a film of CuS(0001) [P63/mmc] on BiCuS2(001) [Pnma] was studied in r²SCAN+rVV10, where its minimum interfacial distance equals 2.23 Å.
a film of CoSi(111) [P213] on K3Bi(0001) [P63/mmc] was studied in r²SCAN+rVV10, where its minimum interfacial distance equals 2.66 Å and its interfacial dipole energy equals 3.45 eV.
Within r²SCAN+rVV10, a film of Pt(100) [Fm-3m] on CaI2(0001) [P-3m1], lattice match 2 is found to have a minimum interfacial distance of 2.66 Å and an interfacial dipole energy of 0.914 eV.
Fd-3m MgCu2(100) on P42/nmc ZrO2(100), fit 3 was studied in r²SCAN+rVV10, where its minimum interfacial distance equals 1.94 Å and its interfacial dipole energy equals 1.00 eV.
a film of YPt3(111) [Pm-3m] on KAlF4(102) [P4/mbm] was studied in r²SCAN+rVV10, where its minimum interfacial distance equals 2.27 Å and its interfacial dipole energy equals 1.20 eV.
Fm-3m YSb(100) on Ia-3d Y3Al5O12(100) was studied in r²SCAN+rVV10, where its minimum interfacial distance equals 2.09 Å and its interfacial dipole energy equals 0.821 eV.
Within r²SCAN+rVV10, a film of Sr(10-10) [P63/mmc] on SrIn2P2(0001) [P63/mmc] is found to have a minimum interfacial distance of 3.28 Å and an interfacial dipole energy of -1.71 eV.
a film of NbN(10-10) [P-6m2] on CaMg2As2(10-11) [P-3m1], lattice match 2 was studied in r²SCAN+rVV10, where its minimum interfacial distance equals 1.97 Å and its interfacial dipole energy equals 1.45 eV.
a film of LiPd(10-10) [P-6m2] on CsGeI3(11-20) [R3m], lattice match 2 was studied in r²SCAN+rVV10, where its minimum interfacial distance equals 2.35 Å and its interfacial dipole energy equals -0.0362 eV.
a film of YMg(100) [Pm-3m] on ZrO2(110) [Pca21] was studied in r²SCAN+rVV10, where its minimum interfacial distance equals 2.17 Å and its interfacial dipole energy equals 0.573 eV.
Within r²SCAN+rVV10, Im-3m W(110) on R-3m MgCN2(01-12) is found to have a minimum interfacial distance of 2.25 Å and an interfacial dipole energy of 1.97 eV.
a film of K(111) [Im-3m] on Y3TaO7(110) [C2221] was studied in r²SCAN+rVV10, where its minimum interfacial distance equals 2.67 Å and its interfacial dipole energy equals -0.434 eV.
a film of Ni2In3(0001) [P-3m1] on NiSb(0001) [P63/mmc] was studied in r²SCAN+rVV10, where its minimum interfacial distance equals 2.46 Å and its Φ(Ni2In3) − Φ(NiSb) equals -0.265 eV.
Within r²SCAN+rVV10, a film of Ag(111) [Fm-3m] on RbSmO2(10-14) [R-3m] is found to have a minimum interfacial distance of 2.35 Å and an interfacial dipole energy of 2.16 eV.
a film of NbB(010) [Cmcm] on MgO(100) [Fm-3m] was studied in r²SCAN+rVV10, where its minimum interfacial distance equals 2.44 Å and its interfacial dipole energy equals 2.11 eV.
Within r²SCAN+rVV10, a film of SrSn(001) [Cmcm] on CdS(110) [F-43m] is found to have a minimum interfacial distance of 2.76 Å and an interfacial dipole energy of -1.88 eV.
Fm-3m Fe3Al(111) on P63/mmc MoS2(0001) was studied in r²SCAN+rVV10, where its minimum interfacial distance equals 2.21 Å and its interfacial dipole energy equals -1.01 eV.
Within r²SCAN+rVV10, a film of Pt(110) [Fm-3m] on Ca3VN3(001) [Cmcm], lattice match 3 is found to have a minimum interfacial distance of 2.10 Å and an interfacial dipole energy of 1.98 eV.
a film of Na(110) [Im-3m] on NiF2(110) [P42/mnm] was studied in r²SCAN+rVV10, where its minimum interfacial distance equals 2.30 Å and its interfacial dipole energy equals -2.71 eV.
a film of YCu5(10-10) [P6/mmm] on TiO2(101) [I41/amd] was studied in r²SCAN+rVV10, where its minimum interfacial distance equals 2.01 Å and its interfacial dipole energy equals -1.55 eV.
Within r²SCAN+rVV10, P63/mmc Zr(0001) on R-3m B(10-11) is found to have a minimum interfacial distance of 2.24 Å and an interfacial dipole energy of 0.0236 eV.
P63mc CdS(0001)A on R-3c Al2O3(0001) was studied in r²SCAN+rVV10, where its minimum interfacial distance equals 2.26 Å.
Within r²SCAN+rVV10, Pm-3m YbPd(110) on F-43m CdSe(110) is found to have a minimum interfacial distance of 2.54 Å and an interfacial dipole energy of -1.21 eV.
Within r²SCAN+rVV10, a film of Ta2C(0001) [P-3m1] on Cu2O(111) [Pn-3m] is found to have a minimum interfacial distance of 2.01 Å and an interfacial dipole energy of 0.691 eV.